Simulation summary

Q: What does transition-state theory on rev-vdW-DF2//r2SCAN+rVV10 give for (cyclopentadienyl)tris(dimethylamido)hafnium adsorbed on a full inhibitor layer of pivalic acid (bound by tBuCOOH + OH* → C5H9O2* + H2O; 2.8 per nm²), less one molecule per cell, on amorphous SiO₂ with 4.1 OH/nm² (1.45 nm² supercell) (remark: not checked against measurements; one patch of a glass that a learned potential made; the slab has a lower form; with estimated vibrations)?
A: The Arrhenius activation energy of molecular desorption (250 °C) is 0.81 eV, the log10 of the rate constant of molecular desorption in s⁻¹ (150 °C) is 9.5, the log10 of the rate constant of molecular desorption in s⁻¹ (250 °C) is 11.4 and the log10 of the rate constant of molecular desorption in s⁻¹ (350 °C) is 12.6.